* lanthanum gallium bismuth nitride (La7GaBi2N2) (I4/mmm, No. 139), (103) surface, outermost layer half a layer of La, subsurface Bi: r2SCAN+rVV10 γ_surf 1.11 J m⁻²
* CuC5N2H5I(121) surface (P-1, No. 2), outermost layer I, subsurface H and 2 H: r2SCAN+rVV10 γ_surf 0.17 J m⁻²
* Al1 Ca2 O6 Sb1(010) surface (P21/c, No. 14), outermost layer 2 O, subsurface Ca: r²SCAN γ_surf 1.67 J m⁻²
* La6 P3 S2 Se1(100) surface (C2/m, No. 12), outermost layer La2PS, subsurface La2PSe: r2SCAN+rVV10 γ_surf 0.86 J m⁻²